Simulation summary

With r2SCAN+rVV10, we obtain for the reaction O-H* + Ru(chd)(CO)3 → O-Ru(CO)3(chd·H)* (Ru(chd)(CO)3 = tricarbonyl(1,3-cyclohexadiene)ruthenium) on hydroxylated monoclinic ZrO2(-111), with 4.5 bridging OH per nm² (1.33 nm² cell) (remark: not checked against measurements) a reaction energy from the separated reactants to the adsorbed products of -0.38 eV.
With DD-RSH-CAM, we obtain for Co on Ba's site in tetragonal BaTiO3 (P4mm) (remark: the perfect host is probably unstable at 0 K) a nearest-neighbour Co–O distance, charge state -1 of 2.02 Å and a magnitude of the Co displacement from its lattice site for defect charge -1 of 1.14 Å.